| crystal | symmetry | system | theory | remark | energy of formation [eV] |
|---|---|---|---|---|---|
| Sr<sub>2</sub>AuZn<sub>3</sub> intermetallic | Fmmm, No. 69 | neutral strontium vacancy (next to 4 Au and 8 Zn), 36-atom cell, from the pure elements | MACE-MPA-0 (machine-learned potential) | - | 2.3 |
| Zr<sub>6</sub>RhAl<sub>2</sub> intermetallic | P-62m, No. 189 | neutral zirconium on the aluminum site, 27-atom cell, from the pure elements | vdW-DF | doubtful: it includes the strain energy of another functional's geometry | 1.5 |
| Ni<sub>3</sub>AgIn<sub>2</sub> intermetallic | P-6m2, No. 187 | neutral nickel vacancy, 36-atom cell, from the pure elements | HSE06 | doubtful: it includes the strain energy of another functional's geometry | 0.8 |
| TiSiO4 | F-43m | neutral Si-on-Ti antisite, 24-atom cell, from the pure elements | PBEsol | - | 1.1 |
| SnGe<sub>7</sub>Si<sub>4</sub> | Pm, No. 6 | neutral germanium vacancy (site 4 of 7), 24-atom cell, from the pure elements | r²SCAN | doubtful | 2.9 |
| titanium niobium nitride TiNb<sub>2</sub>N<sub>3</sub> | P-6m2, No. 187 | neutral titanium vacancy, 48-atom cell, from the pure elements | HSE06 | doubtful: it includes the strain energy of another functional's geometry | 3.1 |
| ordered Sc<sub>2</sub>AgIn<sub>0.5</sub>Al<sub>0.5</sub> | R-3m, No. 166 | neutral silver on the scandium site (next to 4 Ag, 3 Al, 1 In and 6 Sc), 32-atom cell, from the pure elements | r²SCAN | - | 1.0 |
| Hf2CSn | R-3m | neutral Hf vacancy, 28-atom cell, from the pure elements | r²SCAN | - | 3.0 |
| Ba2SrMgO | P4/mmm | neutral Ba-on-Mg antisite, 30-atom cell, from the pure elements | r²SCAN | - | 1.5 |
| nickel indium bismuth antimonide Ni<sub>6</sub>In<sub>2</sub>BiSb | P-6m2, No. 187 | neutral nickel vacancy (next to 2 In, 6 Ni and 3 Sb), 30-atom cell, from the pure elements | LDA | doubtful: it includes the strain energy of another functional's geometry | 0.2 |
| strontium yttrium chromium oxide SrYCr<sub>2</sub>O<sub>8</sub> | I-4m2, No. 119 | neutral chromium vacancy (site 1 of 2), 36-atom cell, from the pure elements | r²SCAN | doubtful: it includes the strain energy of another functional's geometry | 12.2 |
| ordered In<sub>0.25</sub>Ga<sub>0.25</sub>Al<sub>0.5</sub>N | P3m1, No. 156 | neutral nitrogen vacancy (site 5 of 8), 48-atom cell, from the pure elements | r2SCAN+rVV10 | - | 5.7 |
| CsRb2YI6 | R3 | neutral Cs-on-Rb antisite (site 2 of 2), 30-atom cell, from the pure elements | SCAN+rVV10 | doubtful: it includes the strain energy of another functional's geometry | -0.2 |
| Y6ScGaN8 | R-3m | neutral Y vacancy (site 2 of 3), 48-atom cell, from the pure elements | vdW-DF2 | doubtful: it includes the strain energy of another functional's geometry | 7.9 |
| molybdenum vanadium telluride MoVTe<sub>4</sub> | P-3m1, No. 164 | neutral tellurium vacancy (site 2 of 4), 36-atom cell, from the pure elements | rVV10 | - | 0.8 |
| TaNb2WS8 | P-6m2 | neutral Ta vacancy, 48-atom cell, from the pure elements | r2SCAN+D3(BJ) | - | 5.9 |
| MgTa3Fe8 | P3m1 | neutral Ta vacancy (next to 12 Fe and 4 Ta), 36-atom cell, from the pure elements | r²SCAN | - | 3.5 |
| Sc<sub>3</sub>IrGa<sub>5</sub> intermetallic | P31m, No. 157 | neutral gallium vacancy (12-fold site), 27-atom cell, from the pure elements | HSE06 | doubtful: it includes the strain energy of another functional's geometry | 2.8 |
| Sc<sub>6</sub>Se<sub>5</sub>S | C2/m, No. 12 | neutral scandium on the selenium site (site 2 of 3), 36-atom cell, from the pure elements | PBEsol | - | 5.7 |
| La<sub>8</sub>Ge<sub>5</sub>Te | I-4, No. 82 | neutral germanium vacancy (site 2 of 2), 28-atom cell, from the pure elements | WC | doubtful: it includes the strain energy of another functional's geometry | 3.0 |
| hafnium platinum germanide HfPtGe | Pnma, No. 62 | neutral hafnium on the platinum site, 24-atom cell, from the pure elements | rev-vdW-DF2 | doubtful: it includes the strain energy of another functional's geometry | 1.9 |
| Ga<sub>7</sub>As<sub>5</sub>Sb<sub>2</sub> | Cm, No. 8 | neutral arsenic on the gallium site (site 2 of 7), 42-atom cell, from the pure elements | SCAN+rVV10 | doubtful: it includes the strain energy of another functional's geometry | 2.0 |
| AuHS | Aem2, No. 39 | neutral gold vacancy, 48-atom cell, from the pure elements | rVV10 | doubtful | 0.9 |
| ordered Ba<sub>0.5</sub>Sr<sub>0.25</sub>Ca<sub>0.25</sub>Se | P2/m, No. 10 | neutral barium interstitial, 32-atom cell, from the pure elements | HSE06 | doubtful: it includes the strain energy of another functional's geometry | 3.0 |